First-principles data

| formula | space group | theory | discrepancy between the Ru d states below the Fermi level and those of Pd [eV] |
|---|---|---|---|
| Ru3AlSn2 | P-3m1, trigonal | DFT (r2SCAN) | 0.31 |